Formula, Symmetry, Case, experiment, Functional, Remark, Result
Pb2ZrSnO6 (lead zirconium tin oxide), P4/mmm, -, -, HSE06 hybrid DFT, -, threshold energy for strong absorption (10 per micrometer) 4.462 eV; optical reflectance for 589 nm light 16.97 %; real part of the complex refractive index at 589 nm 2.401; extinction coefficient k at 589 nm 0.000; real part of the complex refractive index at 193 nm 2.530; extinction coefficient k at 193 nm 1.262
V2AgO6, P-1, -, -, DFT (PBEsol), -, threshold energy for strong absorption (10 per micrometer) 1.635 eV; optical reflectance for 589 nm light 23.64 %; real part of the complex refractive index at 589 nm 2.666; extinction coefficient k at 589 nm 0.724; real part of the complex refractive index at 193 nm 1.466; extinction coefficient k at 193 nm 1.492
NaSc2NbO6, R3, -, -, r2SCAN meta-GGA, -, threshold energy for strong absorption (10 per micrometer) 4.331 eV; optical reflectance for 589 nm light 13.61 %; real part of the complex refractive index at 589 nm 2.169; extinction coefficient k at 589 nm 0.000; real part of the complex refractive index at 193 nm 2.340; extinction coefficient k at 193 nm 1.108
Nb2S5 (niobium sulfide), Pnma, -, -, Hartree-Fock, -, threshold energy for strong absorption (10 per micrometer) 7.741 eV; optical reflectance for 589 nm light 14.94 %; real part of the complex refractive index at 589 nm 2.260; extinction coefficient k at 589 nm 0.000; real part of the complex refractive index at 193 nm 2.754; extinction coefficient k at 193 nm 0.000
Al2GeS, I-42d, at 6 GPa, -, TASK, -, threshold energy for strong absorption (10 per micrometer) 3.139 eV; optical reflectance for 589 nm light 25.02 %; real part of the complex refractive index at 589 nm 3.001; extinction coefficient k at 589 nm 0.001; real part of the complex refractive index at 193 nm 2.034; extinction coefficient k at 193 nm 2.324
Cd3S2Se, P63mc, at 2 GPa, -, TM, -, threshold energy for strong absorption (10 per micrometer) 2.908 eV; optical reflectance for 589 nm light 21.02 %; real part of the complex refractive index at 589 nm 2.665; extinction coefficient k at 589 nm 0.255; real part of the complex refractive index at 193 nm 2.365; extinction coefficient k at 193 nm 1.758
cyclohexasulfur (elemental sulfur), -, "-2.25% biaxial strain in the (11-20) plane, other dimensions held", unstrained S (Fddd): refractive index 2.038 (native sulphur), DD-r2SCANH, -, threshold energy for strong absorption (10 per micrometer) 4.726 eV; optical reflectance for 589 nm light 16.62 %; real part of the complex refractive index at 589 nm 2.377; extinction coefficient k at 589 nm 0.000; real part of the complex refractive index at 193 nm 2.428; extinction coefficient k at 193 nm 1.574
SiS2, I4/mcm, -, -, HSE06+D3(BJ), -, threshold energy for strong absorption (10 per micrometer) 5.296 eV; optical reflectance for 589 nm light 12.29 %; real part of the complex refractive index at 589 nm 2.080; extinction coefficient k at 589 nm 0.000; real part of the complex refractive index at 193 nm 3.176; extinction coefficient k at 193 nm 0.705
Hg2GeTe4, I-42m, -, -, r2SCAN meta-GGA, -, threshold energy for strong absorption (10 per micrometer) 1.512 eV; optical reflectance for 589 nm light 33.60 %; real part of the complex refractive index at 589 nm 3.352; extinction coefficient k at 589 nm 1.119; real part of the complex refractive index at 193 nm 1.627; extinction coefficient k at 193 nm 1.881
paratellurite (tellurium(IV) oxide), -, "+3% biaxial strain in the (001) plane, other dimensions held", unstrained TeO2 (P41212): refractive index 2.26 (at 633 nm), r2SCAN meta-GGA, -, threshold energy for strong absorption (10 per micrometer) 3.726 eV; optical reflectance for 589 nm light 16.45 %; real part of the complex refractive index at 589 nm 2.365; extinction coefficient k at 589 nm 0.000; real part of the complex refractive index at 193 nm 1.786; extinction coefficient k at 193 nm 1.357
Y2ScInO6 (yttrium scandium indium oxide), R-3, -, -, GW (G₀W₀@HSE06), -, threshold energy for strong absorption (10 per micrometer) 6.806 eV; optical reflectance for 589 nm light 10.03 %; real part of the complex refractive index at 589 nm 1.927; extinction coefficient k at 589 nm 0.000; real part of the complex refractive index at 193 nm 2.527; extinction coefficient k at 193 nm 0.022
AgSbF4, P4/mmm, -, -, TASK, -, threshold energy for strong absorption (10 per micrometer) 5.460 eV; optical reflectance for 589 nm light 6.979 %; real part of the complex refractive index at 589 nm 1.718; extinction coefficient k at 589 nm 0.000; real part of the complex refractive index at 193 nm 2.079; extinction coefficient k at 193 nm 1.096
Zn5HgS6 (zinc mercury sulfide), P1, -, -, HSE06 hybrid DFT, -, threshold energy for strong absorption (10 per micrometer) 3.427 eV; optical reflectance for 589 nm light 22.65 %; real part of the complex refractive index at 589 nm 2.817; extinction coefficient k at 589 nm 0.000; real part of the complex refractive index at 193 nm 2.590; extinction coefficient k at 193 nm 2.018
Bi3GaS3Te3, Pm, -1.2% biaxial strain in the (001) plane, -, GW (G₀W₀@r2SCAN), -, threshold energy for strong absorption (10 per micrometer) 2.033 eV; optical reflectance for 589 nm light 44.91 %; real part of the complex refractive index at 589 nm 4.977; extinction coefficient k at 589 nm 0.645; real part of the complex refractive index at 193 nm 0.928; extinction coefficient k at 193 nm 1.820
Lu2Pt2O7 (lutetium platinum oxide), Fd-3m, -2.4% biaxial strain in the (111) plane, -, r2SCAN meta-GGA, -, threshold energy for strong absorption (10 per micrometer) 3.199 eV; optical reflectance for 589 nm light 22.59 %; real part of the complex refractive index at 589 nm 2.812; extinction coefficient k at 589 nm 0.000; real part of the complex refractive index at 193 nm 1.963; extinction coefficient k at 193 nm 1.194
Ca2RhZnO6 (calcium rhodium zinc oxide), C2/m, at 5 GPa, -, r2SCAN meta-GGA, -, threshold energy for strong absorption (10 per micrometer) 0.743 eV; optical reflectance for 589 nm light 21.67 %; real part of the complex refractive index at 589 nm 1.732; extinction coefficient k at 589 nm 1.175; real part of the complex refractive index at 193 nm 1.387; extinction coefficient k at 193 nm 0.754
Rb2SnSeTe, P21/m, -, -, DFT (PBEsol), doubtful, threshold energy for strong absorption (10 per micrometer) 1.560 eV; optical reflectance for 589 nm light 21.48 %
Pb2AlTaO6 (lead aluminum tantalum oxide), P4/mmm, on the lattice of Pb2FeTaO6, -, MS2, -, threshold energy for strong absorption (10 per micrometer) 3.462 eV; optical reflectance for 589 nm light 21.84 %; real part of the complex refractive index at 589 nm 2.755; extinction coefficient k at 589 nm 0.003; real part of the complex refractive index at 193 nm 2.126; extinction coefficient k at 193 nm 2.106
NaYSSe, R3m, +4.5% shear strain between [0001] and [1-100], -, DFT (PBEsol), -, threshold energy for strong absorption (10 per micrometer) 2.793 eV; optical reflectance for 589 nm light 23.26 %; real part of the complex refractive index at 589 nm 2.863; extinction coefficient k at 589 nm 0.000; real part of the complex refractive index at 193 nm 2.281; extinction coefficient k at 193 nm 1.982
Sn2LaTaO6 (tin lanthanum tantalum oxide), R-3, -, -, HSE06 hybrid DFT, -, threshold energy for strong absorption (10 per micrometer) 3.885 eV; optical reflectance for 589 nm light 15.37 %; real part of the complex refractive index at 589 nm 2.289; extinction coefficient k at 589 nm 0.000; real part of the complex refractive index at 193 nm 2.580; extinction coefficient k at 193 nm 1.213
KAlSiO4, I-4, "-1.5% biaxial strain in the (001) plane, other dimensions held", unstrained KAlSiO4 (kaliophilite): refractive index 1.532 (at 589 nm), HSE06 hybrid DFT, -, threshold energy for strong absorption (10 per micrometer) 8.562 eV; optical reflectance for 589 nm light 3.742 %; real part of the complex refractive index at 589 nm 1.480; extinction coefficient k at 589 nm 0.000; real part of the complex refractive index at 193 nm 1.585; extinction coefficient k at 193 nm 0.000
fergusonite lutetium orthoniobate, -, "+4.5% biaxial strain in the (001) plane, other dimensions held", -, HSE06 hybrid DFT, -, threshold energy for strong absorption (10 per micrometer) 5.802 eV; optical reflectance for 589 nm light 12.94 %; real part of the complex refractive index at 589 nm 2.124; extinction coefficient k at 589 nm 0.000; real part of the complex refractive index at 193 nm 3.077; extinction coefficient k at 193 nm 0.822
Na5InF8, I-4, -, -, HSE06 hybrid DFT, -, threshold energy for strong absorption (10 per micrometer) 7.771 eV; optical reflectance for 589 nm light 2.341 %; real part of the complex refractive index at 589 nm 1.361; extinction coefficient k at 589 nm 0.000; real part of the complex refractive index at 193 nm 1.465; extinction coefficient k at 193 nm 0.000
Al3GaP4S12Se4, P1, -, -, Hartree-Fock, -, threshold energy for strong absorption (10 per micrometer) 10.40 eV; optical reflectance for 589 nm light 8.553 %; real part of the complex refractive index at 589 nm 1.827; extinction coefficient k at 589 nm 0.000; real part of the complex refractive index at 193 nm 1.976; extinction coefficient k at 193 nm 0.000